First-principles data

SiN(C(CH3)(NCH3))(CH3)* + H* formation from SiHN(C(CH3)(NCH3))(CH3)* on a (111)-oriented Cu surface / RPBE//rev-vdW-DF2 / activation energy from the adsorbed reactant 0.21 eV
elementary step *NO → *N + *O on Mo(111) / rev-vdW-DF2 (remark: this method missed its lab check) / activation energy from the adsorbed reactant 0.11 eV
dissociation step *RuO(C6H6) → *RuO + *C6H6 on the (0001) facet of Ru / r²SCAN+rVV10//rev-vdW-DF2 (remark: the same calculation in rev-vdW-DF2 missed its lab check) / activation energy from the adsorbed reactant 0.28 eV
*CNH → *CN + *H on Al3Ta(110) (Al-terminated) / RPBE//rev-vdW-DF2 / activation energy from the adsorbed reactant 1.08 eV
SiHBr2* → SiHBr* + Br* on the Si/Ti-terminated C54-TiSi2(131) surface (lattice parameters a < b < c) / r²SCAN+rVV10//rev-vdW-DF2 (remark: the same calculation in rev-vdW-DF2 missed its lab check) / activation energy from the adsorbed reactant 0.07 eV
surface reaction cyclo[C(CH2CH3)(SiH3)CHCHCHCH](ads) → EtCp(ads) + SiH3(ads) on NiSi(111) with mixed Ni/Si termination / r²SCAN+rVV10//rev-vdW-DF2 (remark: the same calculation in rev-vdW-DF2 missed its lab check; a much lower path may exist; only an estimate, as no saddle converged) / activation energy from the adsorbed reactant 1.73 eV / Ea,app (from the gas-phase reactant) -0.34 eV
the reaction Rh(CO)4* → Rh(CO)3* + CO* on Rh(111) precovered with 4.0 O per nm², 1.01 nm² cell / rev-vdW-DF2 (remark: this method missed its lab check on clean surfaces' barriers; a ligand is bound by another atom than usual; the layer rearranges into a higher form than its reference, and a lower one may exist; the search may have missed a lower arrangement of the layer) / activation energy from the adsorbed reactant 0.15 eV
dissociation of adsorbed C2H6 into adsorbed C2H5 and adsorbed H on the Ru/Si-terminated (110) surface of CsCl-type RuSi / RPBE//rev-vdW-DF2 (remark: the reactant is unbound in this method, so this means little) / activation energy from the adsorbed reactant 1.27 eV